rhombohedral magnesium cadmium zinc sulfide Mg$_{2}$CdZnS$_{4}$ [R3m, no. 160]; r²SCAN+D4; directional harmonic mean hole mass ⟨1/m$_{h}$*⟩⁻¹: 1.393 mₑ